r2SCAN predicts that ZrFe4Sn [F-43m] has a density of states at the Fermi level with spin-orbit coupling of 1.00 per eV per atom.

r2SCAN gives V4Mo3Pt [P4/mmm] a density of states at the Fermi level with spin-orbit coupling of 0.65 per eV per atom.

r2SCAN predicts that CaLa3Pt3 [R-3] has a density of states at the Fermi level with spin-orbit coupling of 0.68 per eV per atom and an E_coh with spin-orbit coupling of 5.19 eV atom⁻¹.

r2SCAN predicts that La5Ru2Pt [I4/mcm] has a density of states at the Fermi level with spin-orbit coupling of 0.67 per eV per atom and an E_coh with spin-orbit coupling of 5.08 eV atom⁻¹.

r2SCAN predicts that Hf4C2BiTe [P-6m2] has a density of states at the Fermi level with spin-orbit coupling of 0.32 per eV per atom.

r2SCAN gives CoRh2Te4 [C2/m] a density of states at the Fermi level with spin-orbit coupling of 0.26 per eV per atom.

r2SCAN gives Y4SiCSb [Cmcm] a density of states at the Fermi level with spin-orbit coupling of 0.55 per eV per atom.

r2SCAN predicts that MoCoPt6 [C2/m] has a density of states at the Fermi level with spin-orbit coupling of 0.73 per eV per atom.